First-principles data

compound	symmetry	method	bulk modulus B [GPa]
ordered Ge0.2Si0.8C	Imm2, #44	PET-OMat-S (machine-learned potential)	197
Cd7S2Se3Te2	R3m, #160	Stillinger-Weber (force field)	51
AgNaO	Cmme, #67	MACE-MPA-0 (machine-learned potential)	44
TiCs2Cl4Br2	C2/m, #12	vdW-DF2	17